Computed values

aluminium nitride (AlN), substitutional nickel on the aluminum site (NiAl), charge -2, spin 1/2, about Cs symmetry, nucleus: N with 3 Al at 1.81 to 1.83 Å and 1 Ni at 2.07 Å, 2.07 Å from the atom with the most spin, mean of 2 alike by HSE -> nitrogen-14 hyperfine interaction tensor eigenvalue closest to zero 0.83 MHz, ¹⁴N HFC principal value Aii (second largest in magnitude) 1.76 MHz, largest-magnitude principal component of the nitrogen-14 hyperfine interaction 4.35 MHz, core-polarization correction to the ¹⁴N Fermi-contact hyperfine coupling -0.52 MHz